DFT results

NaPdCdGa₂ in P4/nmm, no. 129 by GGA-PBEsol => atomic volume 20.6 Å3/atom
AlNb₂AsS₄ in P-3m1, no. 164 by PET-OMat-S (machine-learned potential) => lowest Γ-point phonon frequency excluding acoustic modes (imaginary reported as negative) 34.43 1/cm
Mo2SSe2Te in P3m1, P3m1 order with 27% unlike pairs by r2SCAN+D3(BJ) => enthalpy of formation -0.68 eV/atom
TaNbAsP in Imm2, no. 44, (100) in-plane biaxial strain of +0.5% by LDA => atomic volume 16.2 Å3/atom